First-principles data

RuTaGe in P-6m2
functional: DFT-HSE06
heat of formation: -0.49 eV/atom

CsIrSe2 in P-3m1, on the lattice of CsIrS2
functional: DFT-HSE06
calculated minimum vertical band gap: 2.260 eV

MoZrN$_2$ in Pmmn, in the ZrTiN$_2$ lattice
functional: DFT-HSE06
electronic density of states near the Fermi level (within about 0.2 eV): 0.476 states/eV per atom

ScCaSb in P4/nmm
functional: PET-OMAD-S (machine-learned potential)
remark: without LO-TO splitting
ω$_{max}$(Γ): 244 1/cm